{"formula": "Sn2TeSe6", "sg": "C2/m", "xc": "r2SCAN+SOC", "remark": "The undoped crystal's own electrons and holes change the coefficient by 10 μV/K or more up to 10¹⁹ per cm³ at 600 K and up to 10²⁰ at 900 K, and the second set's often at heavier doping and lower temperature too. Those values, of which some even have their sign reversed, hang on the gap, and on giving electrons and holes the same relaxation time. r2SCAN usually makes a gap too narrow. HSE06 gives these bands a gap of 0.58 eV", "undoped conductivity over relaxation time (best conducting, 300 K) [×10¹⁸ per Ω m s]": 0.0079, "undoped conductivity over relaxation time (best conducting, 600 K) [×10¹⁸ per Ω m s]": 0.47, "undoped conductivity over relaxation time (best conducting, 900 K) [×10¹⁸ per Ω m s]": 2.3, "undoped conductivity over relaxation time (second, 300 K) [×10¹⁸ per Ω m s]": 0.0050, "undoped conductivity over relaxation time (second, 600 K) [×10¹⁸ per Ω m s]": 0.38, "undoped conductivity over relaxation time (second, 900 K) [×10¹⁸ per Ω m s]": 2.1}
{"formula": "ordered ZrSe₀.₅S₁.₅", "sg": "Pmn2₁, orthorhombic", "xc": "HSE06+SOC", "undoped conductivity over relaxation time (a, 900 K) [×10¹⁸ per Ω m s]": 0.0023, "undoped conductivity over relaxation time (b, 900 K) [×10¹⁸ per Ω m s]": 0.0020, "undoped conductivity over relaxation time (c, 900 K) [×10¹⁸ per Ω m s]": 0.00089}